Calculated properties

compound  space group  method  electron band mass [m_0]
KAgCu2Cl4  I222  r²SCAN+rVV10  0.56